Relaxed structures from a DFT study of these cases:
- a 2-atom Pd cluster on monolayer 1T-SnS2
- a single Pd adatom on monolayer 1T-SnS2
- a 3-atom Pd cluster on monolayer 1T-SnS2
- a 4-atom Pd cluster on monolayer 1T-SnS2
- a 5-atom Pd cluster on monolayer 1T-SnS2
- a 6-atom Pd cluster on monolayer 1T-SnS2

They can include metastable forms and reference structures, such as a clean host or a free molecule. Learned potentials proposed many of the starting structures, and made any amorphous part.

A slab (PdS32Sn16), relaxed in r2SCAN+rVV10:
49
Lattice="14.6212 0 0 7.3106 12.6623 0 0 0 21.4" pbc="T T F"
S 12.662 5.2 1.87
S 16.579 5.2 1.866
S 14.62 8.593 1.866
S 3.653 2.113 2.028
S 7.311 2.111 2.031
S 10.97 2.113 2.032
S 14.62 2.088 2.004
S 5.477 5.277 2.031
S 9.143 5.278 2.032
S 7.309 8.443 1.993
S 10.946 8.451 2.004
S 18.292 8.451 2.006
S 9.135 11.605 1.991
S 12.795 11.604 2.028
S 16.447 11.602 2.031
S 20.105 11.605 1.993
Sn 14.621 6.331 2.701
Sn 7.311 0 3.501
Sn 1.818 3.118 3.513
Sn 12.806 3.118 3.518
Sn 5.483 3.166 3.501
Sn 9.14 3.167 3.502
Sn 7.31 6.345 3.484
Sn 3.688 6.363 3.518
Sn 10.931 6.366 3.518
Sn 5.495 9.504 3.467
Sn 9.125 9.505 3.466
Sn 12.748 9.512 3.513
Sn 16.493 9.51 3.518
Sn 7.311 12.647 3.466
Sn 10.954 12.656 3.48
Sn 18.288 12.655 3.484
S 3.634 4.232 4.945
S 10.991 4.235 4.947
S 14.62 10.528 4.945
S 7.311 10.552 4.937
S 1.837 1.005 4.952
S 12.788 1.005 4.955
S 5.479 1.053 4.955
S 9.143 1.054 4.957
S 14.627 3.999 5.016
S 7.312 4.226 4.957
S 5.529 7.406 4.955
S 9.092 7.406 4.955
S 12.605 7.503 5.016
S 16.631 7.492 5.015
S 10.927 10.585 4.952
S 18.316 10.582 4.955
Pd 14.616 6.328 5.155

A slab (PdS32Sn16), relaxed in PBEsol:
49
Lattice="14.5828 0 0 7.2914 12.629 0 0 0 21.3437" pbc="T T F"
S 12.618 5.18 1.84
S 16.549 5.18 1.84
S 14.583 8.585 1.84
S 3.641 2.108 2.013
S 7.291 2.105 2.013
S 10.941 2.108 2.012
S 14.583 2.082 1.991
S 5.464 5.264 2.012
S 9.119 5.264 2.012
S 7.292 8.422 1.981
S 10.917 8.431 1.991
S 18.249 8.431 1.989
S 9.112 11.575 1.982
S 12.76 11.571 2.013
S 16.405 11.572 2.012
S 20.054 11.576 1.981
Sn 14.583 6.315 2.659
Sn 7.291 -0.001 3.492
Sn 1.812 3.112 3.505
Sn 12.769 3.112 3.504
Sn 5.468 3.158 3.492
Sn 9.115 3.158 3.491
Sn 3.681 6.346 3.503
Sn 7.292 6.328 3.476
Sn 10.902 6.345 3.504
Sn 5.482 9.48 3.464
Sn 9.101 9.479 3.465
Sn 12.716 9.485 3.505
Sn 16.451 9.487 3.503
Sn 7.291 12.614 3.465
Sn 10.925 12.622 3.478
Sn 18.24 12.623 3.476
S 3.624 4.223 4.944
S 10.958 4.222 4.944
S 7.291 10.524 4.944
S 14.583 10.498 4.944
S 1.828 1.006 4.958
S 5.464 1.05 4.956
S 9.119 1.05 4.955
S 12.753 1.006 4.957
S 14.58 4.012 5.012
S 7.291 4.215 4.955
S 5.512 7.385 4.956
S 9.071 7.385 4.957
S 12.588 7.463 5.012
S 16.58 7.468 5.011
S 10.9 10.552 4.958
S 18.266 10.553 4.956
Pd 14.585 6.316 5.121

A slab (PdS32Sn16), relaxed in rev-vdW-DF2:
49
Lattice="14.7316 0 0 7.3658 12.7579 0 0 0 21.5616" pbc="T T F"
S 12.749 5.234 1.861
S 16.714 5.235 1.861
S 14.732 8.668 1.86
S 3.678 2.13 2.039
S 7.366 2.126 2.038
S 11.053 2.13 2.038
S 14.732 2.103 2.014
S 5.52 5.318 2.038
S 9.213 5.318 2.038
S 7.366 8.508 2.004
S 11.028 8.517 2.014
S 18.436 8.518 2.013
S 9.205 11.694 2.005
S 12.891 11.689 2.039
S 16.573 11.69 2.038
S 20.258 11.694 2.004
Sn 14.731 6.379 2.669
Sn 7.365 -0.001 3.528
Sn 1.829 3.142 3.543
Sn 12.9 3.142 3.543
Sn 5.523 3.19 3.528
Sn 9.208 3.19 3.528
Sn 3.72 6.413 3.541
Sn 7.366 6.393 3.513
Sn 11.013 6.412 3.543
Sn 5.539 9.577 3.497
Sn 9.193 9.576 3.498
Sn 12.843 9.582 3.543
Sn 16.621 9.583 3.541
Sn 7.366 12.742 3.498
Sn 11.036 12.751 3.513
Sn 18.427 12.751 3.513
S 1.847 1.015 5.004
S 12.884 1.014 5.003
S 5.519 1.06 5.003
S 9.212 1.06 5.003
S 3.66 4.267 4.991
S 7.365 4.258 5.003
S 11.07 4.265 4.992
S 5.57 7.461 5.002
S 9.162 7.461 5.003
S 7.366 10.632 4.988
S 14.732 10.605 4.991
S 11.01 10.661 5.004
S 18.454 10.662 5.002
S 14.729 4.047 5.065
S 12.711 7.543 5.064
S 16.755 7.548 5.063
Pd 14.735 6.381 5.156

A slab (Pd2S32Sn16), relaxed in r2SCAN+rVV10:
50
Lattice="14.6212 0 0 7.3106 12.6623 0 0 0 21.4" pbc="T T F"
S 12.783 5.215 1.907
S 16.496 5.239 1.925
S 18.288 8.448 1.933
S 14.651 8.486 1.879
S 3.684 2.106 2.042
S 10.931 2.112 2.028
S 14.658 2.109 1.984
S 5.518 5.262 2.029
S 7.321 8.442 2.022
S 10.911 8.517 1.969
S 9.17 11.612 2.017
S 12.791 11.641 2.019
S 16.447 11.635 1.967
S 20.096 11.611 1.965
S 7.339 2.15 2.085
S 9.109 5.275 2.054
Sn 11.057 6.403 3.175
Sn 14.691 6.371 3.288
Sn 12.805 3.088 3.428
Sn 18.279 6.344 3.418
Sn 16.461 9.506 3.39
Sn 20.091 9.499 3.434
Sn 7.31 12.644 3.438
Sn 3.655 0.006 3.526
Sn 7.329 0.006 3.489
Sn 1.858 3.155 3.483
Sn 5.489 3.172 3.537
Sn 7.274 6.354 3.542
Sn 9.106 9.53 3.52
Sn 12.839 9.552 3.459
Sn 18.272 12.65 3.459
Sn 9.144 3.161 3.615
S 12.917 7.375 4.819
S 16.442 7.386 4.845
S 12.832 0.984 4.911
S 1.803 1.052 4.947
S 3.64 4.254 4.945
S 14.546 4.302 4.862
S 5.384 7.401 4.928
S 18.265 10.535 4.894
S 7.268 10.583 4.931
S 14.674 10.555 4.92
S 5.486 1.042 4.978
S 9.125 0.971 4.979
S 7.277 4.243 5.032
S 10.958 10.539 4.957
S 11.102 3.775 5.229
S 8.79 7.598 5.164
Pd 10.233 5.885 5.475
Pd 12.777 5.35 6.099

A slab (Pd2S32Sn16), relaxed in r2SCAN+rVV10:
50
Lattice="14.6212 0 0 7.3106 12.6623 0 0 0 21.4" pbc="T T F"
S 20.194 11.556 1.819
S 10.958 2.281 1.853
S 16.295 11.527 1.852
S 3.641 2.116 1.98
S 7.279 2.129 1.966
S 14.632 2.15 2.003
S 5.47 5.287 1.981
S 9.154 5.291 2.02
S 16.439 5.284 2.024
S 7.329 8.43 1.99
S 18.247 8.414 2.003
S 9.158 11.597 1.989
S 12.788 11.587 2.018
S 12.801 5.258 2.094
S 10.989 8.425 2.057
S 14.638 8.441 2.09
Sn 10.93 0.019 2.667
Sn 0.058 0.046 3.415
Sn 5.466 3.175 3.439
Sn 5.472 9.426 3.417
Sn 3.658 0.012 3.465
Sn 7.259 0.03 3.47
Sn 1.843 3.175 3.481
Sn 9.086 3.194 3.471
Sn 3.655 6.314 3.483
Sn 7.3 6.323 3.466
Sn 10.97 6.319 3.545
Sn 14.637 6.322 3.547
Sn 9.169 9.478 3.496
Sn 12.805 9.498 3.541
Sn 12.833 3.174 3.59
Sn 16.46 9.46 3.584
S 1.871 1.059 4.931
S 5.437 1.079 4.927
S 3.668 4.213 4.94
S 7.267 4.248 4.928
S 5.501 7.351 4.934
S 7.245 10.591 4.895
S 8.91 1.185 4.984
S 10.923 4.188 4.981
S 14.684 4.243 5.006
S 16.46 7.324 5.004
S 9.125 7.366 4.968
S 12.795 7.386 5.006
S 10.979 10.572 4.967
S 14.627 10.603 4.977
Pd 10.872 0.059 5.142
S 13.023 1.074 5.057
S 18.369 10.354 5.05
Pd 20.25 11.533 6.276

A slab (Pd2S32Sn16), relaxed in r2SCAN+rVV10:
50
Lattice="14.6212 0 0 7.3106 12.6623 0 0 0 21.4" pbc="T T F"
S 16.416 5.427 1.82
S 14.527 2.046 1.856
S 12.764 5.289 1.944
S 7.311 8.436 1.936
S 10.951 8.459 1.922
S 3.77 2.107 2.025
S 10.951 2.103 1.993
S 9.116 5.263 1.96
S 14.597 8.482 1.975
S 18.264 8.473 1.985
S 9.155 11.622 1.979
S 12.775 11.639 2.004
S 16.456 11.599 2.016
S 20.115 11.624 1.993
S 7.256 2.128 2.097
S 5.515 5.165 2.067
Sn 16.395 3.232 2.828
Sn 3.802 6.407 3.288
Sn 10.937 6.348 3.396
Sn 9.142 9.492 3.405
Sn 12.763 9.503 3.431
Sn 9.142 3.164 3.483
Sn 12.747 3.193 3.453
Sn 7.364 6.35 3.468
Sn 14.524 6.395 3.46
Sn 5.537 9.526 3.452
Sn 16.422 9.51 3.514
Sn 7.335 12.638 3.483
Sn 10.96 12.623 3.535
Sn 14.623 12.644 3.492
Sn 18.281 12.659 3.482
Sn 5.521 3.141 3.741
S 9.158 1.044 4.949
S 12.818 1.073 4.908
S 10.941 4.249 4.908
S 14.473 4.304 4.931
S 9.156 7.401 4.895
S 12.663 7.415 4.897
S 5.597 7.464 4.89
S 7.329 10.531 4.916
S 10.961 10.488 4.923
S 18.311 10.544 4.931
S 14.583 10.559 4.941
S 1.813 0.825 5.03
S 5.51 0.939 5.018
S 7.429 4.264 4.997
S 16.084 7.529 5.11
Pd 1.843 3.162 5.295
Pd 17.435 5.752 5.446
S 4.096 3.908 5.645

A slab (Pd2S32Sn16), relaxed in PBEsol:
50
Lattice="14.5828 0 0 7.2914 12.629 0 0 0 21.3437" pbc="T T F"
S 10.931 2.293 1.824
S 16.24 11.487 1.824
S 20.143 11.524 1.787
S 7.252 2.128 1.938
S 3.624 2.112 1.964
S 14.589 2.151 1.993
S 5.451 5.277 1.964
S 9.133 5.284 1.996
S 16.392 5.27 2.018
S 7.319 8.411 1.968
S 10.971 8.4 2.041
S 18.191 8.39 1.993
S 12.751 11.55 1.996
S 9.135 11.557 1.968
S 12.773 5.237 2.087
S 14.611 8.42 2.087
Sn 10.893 0.026 2.628
Sn 0.056 0.043 3.392
Sn 7.237 0.03 3.444
Sn 5.45 3.168 3.428
Sn 9.061 3.19 3.444
Sn 5.459 9.401 3.391
Sn 3.647 0.013 3.453
Sn 1.837 3.167 3.484
Sn 3.644 6.297 3.484
Sn 7.281 6.306 3.453
Sn 10.945 6.298 3.538
Sn 9.156 9.448 3.484
Sn 12.778 9.473 3.538
Sn 12.796 3.164 3.598
Sn 14.601 6.304 3.552
Sn 16.418 9.436 3.599
S 1.859 1.049 4.93
S 5.425 1.076 4.921
S 3.661 4.2 4.945
S 7.249 4.236 4.921
S 5.489 7.337 4.93
S 7.224 10.563 4.884
S 8.89 1.182 4.969
S 10.881 4.178 4.983
S 14.649 4.229 5.02
S 9.101 7.342 4.964
S 16.422 7.299 5.021
S 12.761 7.366 5.012
S 10.952 10.548 4.964
S 14.582 10.588 4.984
Pd 10.831 0.061 5.114
S 12.973 1.04 5.062
S 18.346 10.346 5.062
Pd 20.183 11.502 6.217

A slab (Pd2S32Sn16), relaxed in rev-vdW-DF2:
50
Lattice="14.7316 0 0 7.3658 12.7579 0 0 0 21.5616" pbc="T T F"
S 11.039 2.313 1.842
S 16.407 11.609 1.842
S 20.347 11.642 1.805
S 3.664 2.133 1.991
S 7.328 2.148 1.969
S 14.744 2.172 2.012
S 5.51 5.328 1.991
S 9.224 5.335 2.025
S 16.561 5.323 2.04
S 7.387 8.493 1.992
S 18.382 8.472 2.012
S 9.229 11.682 1.992
S 12.882 11.67 2.025
S 12.901 5.297 2.109
S 11.078 8.488 2.066
S 14.753 8.505 2.108
Sn 11.005 0.025 2.638
Sn 0.059 0.047 3.426
Sn 5.513 9.494 3.427
Sn 3.685 0.013 3.492
Sn 7.312 0.031 3.488
Sn 1.858 3.2 3.518
Sn 5.506 3.2 3.468
Sn 9.154 3.222 3.488
Sn 3.682 6.36 3.517
Sn 7.355 6.37 3.493
Sn 9.245 9.547 3.518
Sn 12.929 3.2 3.627
Sn 11.054 6.366 3.574
Sn 14.75 6.368 3.586
Sn 16.583 9.529 3.625
Sn 12.904 9.57 3.574
S 7.29 10.676 4.934
S 1.879 1.061 4.977
S 5.481 1.087 4.973
S 8.992 1.188 5.02
S 3.698 4.244 4.992
S 10.996 4.223 5.031
S 7.324 4.278 4.973
S 5.544 7.41 4.978
S 9.193 7.419 5.014
S 11.062 10.656 5.014
S 14.732 10.692 5.03
Pd 10.96 0.051 5.149
S 13.115 1.063 5.115
S 14.799 4.275 5.063
S 12.892 7.441 5.058
S 16.588 7.374 5.062
S 18.525 10.438 5.113
Pd 20.398 11.617 6.316

A slab (Pd3S32Sn16), relaxed in r2SCAN+rVV10:
51
Lattice="14.6212 0 0 7.3106 12.6623 0 0 0 21.4" pbc="T T F"
S 16.296 5.287 1.74
S 3.686 2.044 1.801
S 5.66 5.27 1.766
S 14.527 2.058 1.923
S 7.379 2.059 2.011
S 9.146 5.275 2.049
S 10.986 8.446 2.032
S 7.322 8.47 2.035
S 18.268 8.609 1.953
S 9.11 11.57 1.956
S 12.86 11.577 2.011
S 10.954 2.09 2.086
S 12.798 5.296 2.055
S 14.625 8.482 2.092
S 16.457 11.584 2.138
S 20.078 11.587 2.09
Sn 3.666 6.301 2.673
Sn 1.806 3.102 3.167
Sn 5.522 3.127 3.312
Sn 10.962 12.625 3.327
Sn 9.141 3.178 3.54
Sn 12.772 3.157 3.515
Sn 10.966 6.343 3.516
Sn 7.347 6.371 3.52
Sn 14.586 6.375 3.542
Sn 9.151 9.504 3.487
Sn 12.776 9.503 3.538
Sn 7.298 12.639 3.497
Sn 5.527 9.498 3.581
Sn 16.412 9.496 3.645
Sn 14.626 12.643 3.567
Sn 18.274 12.654 3.594
S 1.893 1.1 4.842
S 3.608 4.024 4.806
S 5.366 1.079 4.912
S 7.258 4.229 4.913
S 14.746 4.183 4.893
S 10.949 10.598 4.936
S 9.121 1.075 5.025
S 12.795 1.057 5.007
S 10.954 4.23 4.996
S 9.178 7.407 4.973
S 12.741 7.395 5.003
S 18.289 10.517 5.046
S 7.365 10.574 4.993
S 5.696 7.487 5.073
S 16.238 7.458 5.136
S 14.561 10.585 5.053
Pd 3.68 6.327 5.152
Pd 3.569 2.193 6.207
Pd 16.559 4.521 6.346

A slab (Pd3S32Sn16, net moment 2 μB), relaxed in r2SCAN+rVV10:
51
Lattice="14.6212 0 0 7.3106 12.6623 0 0 0 21.4" pbc="T T F"
S 3.659 2.111 2.016
S 7.287 2.109 1.989
S 10.959 2.106 1.953
S 14.647 2.107 1.979
S 5.479 5.277 2.014
S 9.125 5.294 1.987
S 12.803 5.301 1.98
S 16.453 5.278 2.012
S 7.316 8.445 2.015
S 14.623 8.445 2.016
S 18.275 8.437 2.014
S 10.97 8.469 2.004
S 9.163 11.597 2.003
S 12.8 11.611 2.022
S 16.435 11.588 1.99
S 20.113 11.587 1.986
Sn 9.115 3.151 3.418
Sn 12.813 3.176 3.39
Sn 10.959 6.373 3.442
Sn 7.343 12.636 3.441
Sn 18.252 12.649 3.418
Sn 3.665 0.006 3.489
Sn 7.316 0.003 3.486
Sn 1.828 3.168 3.478
Sn 5.479 3.169 3.483
Sn 3.655 6.331 3.482
Sn 7.31 6.329 3.474
Sn 14.623 6.331 3.478
Sn 9.135 9.495 3.49
Sn 12.803 9.502 3.49
Sn 16.451 9.492 3.483
Sn 20.102 9.497 3.474
S 1.827 1.055 4.941
S 9.141 1.057 4.934
S 12.776 1.054 4.881
S 3.65 4.219 4.949
S 7.318 4.215 4.936
S 10.956 4.204 4.882
S 14.605 4.212 4.928
S 5.484 7.387 4.944
S 9.134 7.387 4.947
S 12.793 7.386 4.942
S 16.444 7.383 4.95
S 7.309 10.548 4.947
S 10.964 10.552 4.949
S 18.275 10.561 4.936
S 5.481 1.061 4.953
S 14.625 10.548 4.953
Pd 12.087 1.266 6.981
Pd 10.798 3.485 6.978
Pd 10.669 1.93 8.984

A slab (Pd3S32Sn16), relaxed in r2SCAN+rVV10:
51
Lattice="14.6212 0 0 7.3106 12.6623 0 0 0 21.4" pbc="T T F"
S 9.139 5.282 1.895
S 7.316 8.441 1.896
S 10.962 8.439 1.898
S 7.286 2.088 1.974
S 10.991 2.088 1.973
S 5.478 5.274 1.96
S 12.799 5.274 1.963
S 14.655 8.429 1.978
S 18.245 8.432 1.974
S 9.139 11.613 1.964
S 12.8 11.643 1.978
S 16.449 11.607 1.997
S 20.098 11.641 1.974
S 3.622 2.13 2.087
S 14.656 2.13 2.086
S 16.449 5.237 2.086
Sn 9.137 3.173 3.379
Sn 7.324 6.339 3.377
Sn 10.953 6.339 3.38
Sn 5.489 9.493 3.38
Sn 9.139 9.482 3.381
Sn 12.79 9.494 3.383
Sn 5.538 3.196 3.485
Sn 12.735 3.196 3.483
Sn 16.446 3.163 3.479
Sn 3.708 6.365 3.485
Sn 14.569 6.364 3.491
Sn 16.45 9.516 3.48
Sn 7.308 12.598 3.486
Sn 10.969 12.6 3.491
Sn 14.638 12.654 3.48
Sn 18.26 12.653 3.479
S 9.138 7.386 4.847
S 9.14 1.081 4.917
S 7.401 4.237 4.878
S 10.871 4.236 4.878
S 5.542 7.457 4.878
S 12.735 7.458 4.882
S 7.277 10.463 4.879
S 11 10.464 4.882
S 14.599 10.539 4.919
S 18.299 10.541 4.917
S 5.457 1.073 4.955
S 12.825 1.074 4.953
S 16.451 7.355 4.955
S 1.824 0.442 5.28
S 4.176 4.523 5.271
S 14.087 4.519 5.278
Pd 3.184 2.371 5.591
Pd 15.076 2.369 5.603
Pd 16.435 4.736 5.589

A slab (Pd3S32Sn16, net moment 2 μB), relaxed in r2SCAN+rVV10:
51
Lattice="14.6212 0 0 7.3106 12.6623 0 0 0 21.4" pbc="T T F"
S 3.657 2.11 2.016
S 7.287 2.109 1.99
S 10.956 2.104 1.95
S 14.648 2.107 1.978
S 5.479 5.277 2.014
S 9.12 5.294 1.985
S 12.804 5.301 1.978
S 16.452 5.279 2.013
S 7.312 8.442 2.015
S 14.623 8.443 2.017
S 18.274 8.437 2.014
S 10.97 8.464 2.003
S 9.16 11.6 2.002
S 12.802 11.613 2.025
S 16.436 11.587 1.99
S 20.109 11.582 1.985
Sn 9.115 3.153 3.416
Sn 12.812 3.176 3.385
Sn 10.958 6.371 3.44
Sn 7.341 12.636 3.439
Sn 18.254 12.649 3.417
Sn 3.664 0.005 3.49
Sn 7.318 0.004 3.488
Sn 1.829 3.168 3.479
Sn 5.479 3.169 3.484
Sn 3.655 6.331 3.483
Sn 7.309 6.329 3.478
Sn 14.623 6.331 3.48
Sn 9.136 9.495 3.486
Sn 12.803 9.502 3.489
Sn 16.45 9.491 3.485
Sn 20.102 9.496 3.477
S 1.828 1.055 4.939
S 9.145 1.06 4.935
S 12.778 1.055 4.884
S 7.317 4.215 4.937
S 10.958 4.206 4.884
S 14.606 4.212 4.928
S 5.484 7.387 4.948
S 9.135 7.392 4.946
S 12.793 7.388 4.94
S 7.313 10.546 4.945
S 18.276 10.56 4.937
S 5.483 1.059 4.953
S 3.651 4.221 4.95
S 16.447 7.382 4.951
S 14.624 10.55 4.953
S 10.966 10.551 4.95
Pd 12.081 1.262 6.975
Pd 10.789 3.484 6.972
Pd 10.629 1.908 8.955

A slab (Pd3S32Sn16, net moment 2 μB), relaxed in r2SCAN+rVV10:
51
Lattice="14.6212 0 0 7.3106 12.6623 0 0 0 21.4" pbc="T T F"
S 3.658 2.111 2.016
S 7.288 2.105 1.994
S 10.953 2.103 1.954
S 14.651 2.107 1.974
S 5.478 5.277 2.014
S 9.121 5.289 1.987
S 12.805 5.303 1.974
S 16.455 5.279 2.01
S 7.311 8.443 2.015
S 14.623 8.444 2.016
S 18.275 8.437 2.013
S 10.969 8.464 2.002
S 9.159 11.599 2.002
S 12.801 11.612 2.025
S 16.433 11.591 1.994
S 20.107 11.585 1.988
Sn 9.114 3.151 3.424
Sn 12.813 3.177 3.379
Sn 10.96 6.37 3.438
Sn 7.341 12.638 3.438
Sn 18.252 12.649 3.424
Sn 3.663 0.005 3.489
Sn 7.316 0.003 3.491
Sn 1.828 3.169 3.477
Sn 5.479 3.17 3.484
Sn 3.656 6.332 3.483
Sn 7.309 6.329 3.477
Sn 14.624 6.33 3.477
Sn 9.135 9.495 3.486
Sn 12.802 9.502 3.489
Sn 16.45 9.492 3.485
Sn 20.101 9.496 3.477
S 1.827 1.055 4.939
S 9.144 1.058 4.937
S 12.783 1.058 4.882
S 3.651 4.22 4.95
S 7.314 4.217 4.939
S 10.963 4.21 4.882
S 14.605 4.211 4.925
S 5.485 7.387 4.947
S 9.135 7.39 4.945
S 12.793 7.387 4.938
S 16.445 7.383 4.95
S 7.312 10.548 4.944
S 10.965 10.552 4.949
S 18.275 10.558 4.939
S 5.482 1.059 4.954
S 14.624 10.549 4.954
Pd 12.24 1.364 7.004
Pd 10.954 3.587 7.004
Pd 11.116 2.197 9.123

A slab (Pd3S32Sn16), relaxed in r2SCAN+rVV10:
51
Lattice="14.6212 0 0 7.3106 12.6623 0 0 0 21.4" pbc="T T F"
S 7.324 2.126 1.938
S 10.966 2.11 1.914
S 3.654 2.164 1.939
S 12.801 5.256 1.936
S 7.266 8.413 1.939
S 10.948 8.383 1.864
S 14.665 8.416 1.943
S 12.858 11.615 1.866
S 20.082 11.61 1.936
S 9.096 11.659 1.86
S 14.622 2.116 1.96
S 5.494 5.303 1.998
S 9.133 5.277 1.963
S 16.466 5.253 1.997
S 18.247 8.435 1.997
S 16.451 11.599 1.962
Sn 3.761 0.042 3.174
Sn 12.78 9.384 3.19
Sn 9.052 9.567 3.169
Sn 7.365 0.043 3.44
Sn 10.955 0.017 3.405
Sn 14.556 0.026 3.439
Sn 12.783 3.146 3.404
Sn 9.161 3.167 3.405
Sn 10.977 6.264 3.44
Sn 1.828 3.146 3.483
Sn 5.539 3.204 3.455
Sn 3.657 6.33 3.481
Sn 7.328 6.343 3.488
Sn 14.627 6.263 3.454
Sn 16.433 9.502 3.483
Sn 20.044 9.525 3.454
S 5.55 1.11 4.853
S 9.174 1.101 4.887
S 12.734 1.062 4.887
S 3.679 4.211 4.923
S 7.351 4.237 4.919
S 10.989 4.168 4.888
S 14.615 4.179 4.917
S 12.81 7.301 4.856
S 5.48 7.413 4.924
S 16.431 7.368 4.923
S 7.231 10.582 4.852
S 18.242 10.576 4.918
S 1.604 1.092 5.03
S 9.22 7.184 5.03
S 14.756 10.722 5.03
Pd 9.924 9.334 5.507
Pd 12.54 10.284 5.519
Pd 10.415 12.068 5.507
S 10.954 10.562 7.156

A slab (Pd3S32Sn16, net moment 0.9 μB), relaxed in PBEsol:
51
Lattice="14.5828 0 0 7.2914 12.629 0 0 0 21.3437" pbc="T T F"
S 5.471 5.264 1.921
S 9.114 5.26 1.895
S 12.758 5.264 1.923
S 7.29 8.421 1.895
S 10.94 8.421 1.897
S 9.115 11.574 1.923
S 3.625 2.116 1.998
S 7.292 2.074 1.964
S 10.938 2.075 1.964
S 14.604 2.117 2
S 16.405 5.239 1.998
S 14.608 8.435 1.965
S 18.202 8.435 1.964
S 12.786 11.591 1.965
S 16.405 11.576 2.023
S 20.026 11.592 1.965
Sn 1.823 3.158 3.342
Sn 5.536 3.187 3.427
Sn 9.113 3.169 3.396
Sn 12.691 3.188 3.429
Sn 7.309 6.325 3.387
Sn 10.919 6.325 3.388
Sn 3.705 6.359 3.427
Sn 14.525 6.359 3.429
Sn 5.478 9.465 3.396
Sn 9.114 9.451 3.388
Sn 12.751 9.466 3.399
Sn 7.283 12.555 3.429
Sn 10.947 12.556 3.429
Sn 16.406 9.497 3.514
Sn 14.604 12.617 3.513
Sn 18.207 12.617 3.511
S 7.36 4.223 4.89
S 10.865 4.223 4.89
S 5.514 7.42 4.89
S 9.114 7.367 4.874
S 12.714 7.419 4.891
S 7.267 10.456 4.89
S 10.96 10.458 4.891
S 5.358 1.119 4.964
S 9.115 1.112 4.961
S 12.877 1.12 4.967
S 16.407 7.239 4.964
S 14.532 10.495 4.964
S 18.281 10.496 4.962
S 1.821 0.455 5.292
S 4.156 4.505 5.285
S 14.064 4.504 5.291
Pd 3.194 2.362 5.471
Pd 15.031 2.362 5.474
Pd 16.401 4.742 5.47

A slab (Pd3S32Sn16, net moment 1 μB), relaxed in rev-vdW-DF2:
51
Lattice="14.7316 0 0 7.3658 12.7579 0 0 0 21.5616" pbc="T T F"
S 5.528 5.318 1.944
S 9.206 5.319 1.911
S 12.888 5.319 1.947
S 7.368 8.503 1.91
S 11.047 8.505 1.912
S 9.209 11.69 1.947
S 3.648 2.146 2.04
S 7.363 2.098 1.988
S 11.053 2.098 1.989
S 14.767 2.147 2.042
S 16.573 5.276 2.039
S 14.756 8.517 1.988
S 18.388 8.517 1.988
S 12.912 11.71 1.988
S 16.572 11.694 2.042
S 20.233 11.713 1.99
Sn 1.842 3.19 3.419
Sn 9.207 3.205 3.427
Sn 7.382 6.388 3.417
Sn 11.031 6.389 3.416
Sn 9.207 9.548 3.417
Sn 5.538 9.56 3.426
Sn 12.878 9.561 3.43
Sn 5.591 3.22 3.467
Sn 12.822 3.221 3.468
Sn 3.742 6.422 3.466
Sn 14.674 6.423 3.469
Sn 16.573 9.593 3.543
Sn 7.359 12.684 3.468
Sn 11.058 12.685 3.469
Sn 14.752 12.746 3.543
Sn 18.393 12.745 3.542
S 7.439 4.265 4.933
S 10.973 4.267 4.933
S 9.208 7.441 4.908
S 5.571 7.499 4.933
S 12.841 7.497 4.933
S 7.339 10.56 4.933
S 11.073 10.561 4.933
S 5.421 1.126 5.012
S 9.207 1.118 5
S 13.002 1.127 5.013
S 16.576 7.322 5.011
S 14.687 10.606 5.002
S 18.463 10.604 5
S 1.84 0.462 5.343
S 4.198 4.551 5.338
S 14.21 4.55 5.343
Pd 3.218 2.392 5.575
Pd 15.192 2.391 5.578
Pd 16.569 4.78 5.575

A slab (Pd3S32Sn16), relaxed in PBEsol:
51
Lattice="14.5828 0 0 7.2914 12.629 0 0 0 21.3437" pbc="T T F"
S 7.16 2.185 1.635
S 11.07 2.18 1.633
S 16.405 11.426 1.632
S 3.59 2.06 2.041
S 14.64 2.061 2.043
S 5.477 5.333 2.047
S 12.749 5.329 2.043
S 9.116 5.463 1.963
S 14.517 8.389 2.043
S 18.294 8.396 2.042
S 12.585 11.477 1.961
S 20.223 11.476 1.956
S 16.404 5.262 2.06
S 7.31 8.429 2.198
S 10.918 8.431 2.198
S 9.115 11.553 2.194
Sn 9.115 3.203 2.969
Sn 14.544 12.607 2.964
Sn 18.269 12.609 2.967
Sn 5.457 3.162 3.357
Sn 12.77 3.163 3.358
Sn 16.405 9.46 3.353
Sn 0.007 0.003 3.626
Sn 3.638 0.005 3.63
Sn 16.407 3.165 3.552
Sn 7.284 6.318 3.633
Sn 10.944 6.316 3.634
Sn 14.589 6.309 3.553
Sn 18.221 6.312 3.553
Sn 5.468 9.465 3.63
Sn 12.76 9.462 3.63
Sn 9.114 9.472 3.711
S 9.112 1.054 4.422
S 5.703 1.08 4.847
S 12.532 1.081 4.849
S 7.383 3.994 4.849
S 14.725 10.708 4.847
S 18.087 10.715 4.847
S 10.844 3.991 4.852
S 3.689 4.186 4.976
S 14.54 4.182 4.975
S 16.405 7.415 4.974
S 1.821 1.097 5.087
S 5.428 7.347 5.089
S 9.116 7.339 5.14
S 12.798 7.342 5.091
S 7.266 10.54 5.139
S 10.961 10.541 5.137
Pd 7.674 1.885 6.003
Pd 10.552 1.873 6.001
Pd 16.403 12.018 6.002
